cubic perovskite BaRuO₃ [#221], barium-site sodium, 1 in 7 by GGA-PBEsol → average DOS within approximately ±0.4 eV of the Fermi level 0.657 states/eV per atom, spin polarisation of the electronic states near the Fermi level 5.91 %, M_tot per cell 9.658 μB, maximum site-projected spin moment 0.712 μB
monteponite (CdO), neutral oxygen vacancy, 32-atom cell by GGA-PBEsol (remark: doubtful: the average over energy may be far from the value at the Fermi level itself, and can even change the other way) → average DOS within approximately ±0.4 eV of the Fermi level 0.041 states/eV per atom
Ti3In [Imm2] by GGA-PBEsol → average DOS within approximately ±0.4 eV of the Fermi level 1.328 states/eV per atom, directionally averaged bare plasma frequency 1.961 eV, orientation-averaged ρλ product 29.16 10⁻¹⁶ Ω m², mixing energy relative to Ti and In in the P63/mmc structure -81.04 meV/atom
Nb2CS2, P substituting for S in a sheet, 25% P by r²SCAN → average DOS within approximately ±0.4 eV of the Fermi level 0.324 states/eV per atom
V₂AlC MAX phase, neutral aluminum antisite on the vanadium site, 32-atom cell by DFT-LDA → average DOS within approximately ±0.4 eV of the Fermi level 0.525 states/eV per atom
WC-type NbN by GGA-PBEsol → average DOS within approximately ±0.4 eV of the Fermi level 0.127 states/eV per atom
theta-CuGa₂, neutral native gallium interstitial, 24-atom cell by r²SCAN → average DOS within approximately ±0.4 eV of the Fermi level 0.246 states/eV per atom
MoN [P63/mmc], neutral N vacancy, 32-atom cell by PBE+rVV10L → average DOS within approximately ±0.4 eV of the Fermi level 0.409 states/eV per atom
tetragonal ZrAl₃ by r²SCAN → average DOS within approximately ±0.4 eV of the Fermi level 0.250 states/eV per atom
fluorite-type NiSi₂ by GGA-PBE → average DOS within approximately ±0.4 eV of the Fermi level 0.285 states/eV per atom
tetragonal WSi₂ [#139], neutral tungsten vacancy, 27-atom cell by r²SCAN+rVV10 → average DOS within approximately ±0.4 eV of the Fermi level 0.148 states/eV per atom
Ag3Pd [Pm-3m], neutral Ag vacancy, 32-atom cell by GGA-PBE → average DOS within approximately ±0.4 eV of the Fermi level 0.296 states/eV per atom
hexagonal TaMoS₂Se₂ [#187], neutral selenium antisite on the molybdenum site, 24-atom cell by rev-vdW-DF2 → average DOS within approximately ±0.4 eV of the Fermi level 0.520 states/eV per atom
TiMoRh3Co3 [P4mm], Ru substituting for Co (next to 4 Co, 4 Mo and 4 Rh), 1 in 12 by r²SCAN → average DOS within approximately ±0.4 eV of the Fermi level 0.784 states/eV per atom
monoclinic Al₄N₂SbP [#6] by r²SCAN → average DOS within approximately ±0.4 eV of the Fermi level 0.112 states/eV per atom
HfZrTiN3 [I4mm], neutral Hf-on-Ti antisite, 30-atom cell by GGA-PBEsol → average DOS within approximately ±0.4 eV of the Fermi level 0.352 states/eV per atom
tetragonal MgAl₂ [#141], aluminum-site silicon, under +1.5% of biaxial strain in the (001) plane, 1 in 16 by GGA-PBEsol → average DOS within approximately ±0.4 eV of the Fermi level 0.400 states/eV per atom
ZrNbN2 [P-6m2], neutral Zr-on-Nb antisite, 36-atom cell by r²SCAN → average DOS within approximately ±0.4 eV of the Fermi level 0.368 states/eV per atom
tetragonal ordered Hf₀.₅Ti₀.₅N [#123], nitrogen-site carbon (next to 2 Hf and 4 Ti), 12.5% C by GGA-PBE → average DOS within approximately ±0.4 eV of the Fermi level 0.357 states/eV per atom
hexagonal Nb₃CN₂ [#187], neutral niobium vacancy (next to 3 C and 3 N), 24-atom cell by GGA-PBE → average DOS within approximately ±0.4 eV of the Fermi level 0.340 states/eV per atom
4H-Ag [#194], platinum substitutional (site 1 of 2), 6.25% Pt by GGA-PBE (remark: doubtful) → average DOS within approximately ±0.4 eV of the Fermi level 0.315 states/eV per atom
Hf₂CSn MAX phase, carbon-site nitrogen, 25% N by rSCAN → average DOS within approximately ±0.4 eV of the Fermi level 0.344 states/eV per atom
TaWTe4 [P-6m2], neutral Te vacancy (next to 3 W), 24-atom cell by optB88-vdW (remark: doubtful) → average DOS within approximately ±0.4 eV of the Fermi level 0.520 states/eV per atom
monoclinic Ni₃Cd₂Sn₂ [#12], tin-site indium, 25% In by GGA-PBE → average DOS within approximately ±0.4 eV of the Fermi level 0.635 states/eV per atom
tetragonal LaPd₂Sb₂ [#129], neutral oxygen interstitial, 30-atom cell by AM05 → average DOS within approximately ±0.4 eV of the Fermi level 0.422 states/eV per atom
monoclinic TaMo₃S₅Te₃ [#6], neutral sulfur vacancy (site 4 of 5), 24-atom cell by PBE+D3(BJ) → average DOS within approximately ±0.4 eV of the Fermi level 0.289 states/eV per atom
orthorhombic Pt₃CuAl₈ [#65] by optB88-vdW → average DOS within approximately ±0.4 eV of the Fermi level 0.369 states/eV per atom
orthorhombic YScB₄ [#71] by r²SCAN → average DOS within approximately ±0.4 eV of the Fermi level 0.282 states/eV per atom
hexagonal Hf₄AlN₃ [#194], aluminum-site silicon, 16.7% Si by r²SCAN → average DOS within approximately ±0.4 eV of the Fermi level 0.247 states/eV per atom
trigonal NbSi₃C₄ [#156] by r²SCAN → average DOS within approximately ±0.4 eV of the Fermi level 0.234 states/eV per atom
orthorhombic ordered Zr₀.₅Ti₀.₅N [#65] by rSCAN → average DOS within approximately ±0.4 eV of the Fermi level 0.384 states/eV per atom
fluorite-type CoSi₂, silicon-site gallium, 1 in 16 by DFT-LDA → average DOS within approximately ±0.4 eV of the Fermi level 0.416 states/eV per atom